Simulation summary

When an In atom (neighbours O at 2.09, 2.13, 2.20 and 2.36 Å; H at 2.02 Å; nearest metal Ga at 3.01 Å; 1.76 Å from the defect) with the most spin in its sphere at an O vacancy holding one H (charge 0; as H on metal; the missing O was bonded to 3 In; nearest metals In at 1.8 Å, In at 2.0 Å, In at 2.2 Å, Zn at 3.1 Å and Zn at 3.3 Å) in InGaZnO₄ (amorphous, low density, 4.75 g/cm³) is calculated with LAK on r2SCAN geometries (remark: not checked against measurements; a learned potential made the glass; it may ionize in a larger cell; the isotropic part lacks core polarization; this form is never the stable one in HSE06), the isotropic ¹¹⁵In hyperfine coupling is 2547 MHz, the principal ¹¹⁵In hyperfine value (smallest in size) is 2480 MHz, the principal ¹¹⁵In hyperfine value (middle in size) is 2483 MHz and the principal ¹¹⁵In hyperfine value (largest in size) is 2678 MHz.